{"formula": "MgLiCuSnSe4", "sg": "I-4", "xc": "DFT (PBEsol)", "formation energy [eV per atom]": -0.70}
{"formula": "HYSe2", "sg": "R3m", "xc": "PET-OMat-S (machine-learned potential)", "formation energy [eV per atom]": -0.79}
{"formula": "HfZrPd2", "sg": "Pmmm", "xc": "SCAN+rVV10", "formation energy [eV per atom]": -0.73}
{"formula": "Pb3CdSTe3", "sg": "R3m", "xc": "MS2", "remark": "doubtful: it includes the strain energy of another functional's geometry", "formation energy [eV per atom]": -0.37}